Computed values

HISS gives the •Ge≡O3 defect near the GeO2/Ge(111) interface (a-GeO2 side of interface 2, d = 5.9 Å) (remark: one site in one model; shallow levels aren't counted; its depth differs with its charge) a stable charge with the Fermi level at the VBM of Ge of 1 e and a stable charge with the Fermi level at the CBM of Ge of -1 e.